Q: What does transition-state theory on r2SCAN+rVV10 give for the reaction [C2H3N3]* + Mo(CO)6 → [C2H3N3]Mo(CO)5* + CO at a full inhibitor layer of 1,2,4-triazole (bound by triazole → C2H3N3*; 2.6 per nm²) on bare Mo(110) (1.54 nm² cell, gas at 10 Pa) (remark: not checked against measurements; from a constrained structure, not a true saddle; with estimated vibrations)?
A: The log10 of the net rate per site in s⁻¹, ignoring competing reactions (150 °C) is -5.3, the log10 of the net rate per site in s⁻¹, ignoring competing reactions (250 °C) is -4.7 and the log10 of the net rate per site in s⁻¹, ignoring competing reactions (350 °C) is -4.3.

Task: estimate the binary-encounter-Bethe (BEB) theory on Hartree-Fock orbitals with an ωB97M-V threshold result for gaseous Al(PH3) (name: (phosphine)aluminium) (remark: not checked against measurements).
Answer: peak total electron-impact ionization cross section 10.5 Å² and electron energy at the peak of the ionization cross section 44 eV

Q: What does RPBE give for volume diffusion of Sb in fcc Cu (remark: the same calculation in r2SCAN missed its lab check)?
A: The migration barrier of the pair of substitutional Sb and a vacancy on Cu sites is 0.76 eV.

Task: estimate the PBE0-D3(BJ)/SMD//B3LYP-D4 with no outer waters result for the aqueous conversion of [CoF3(H2O)3] (octahedral, singlet) to [CoF3(H2O)3] (octahedral, quintet) (remark: not checked against measurements).
Answer: standard Gibbs energy change at 25 °C -53.0 kJ/mol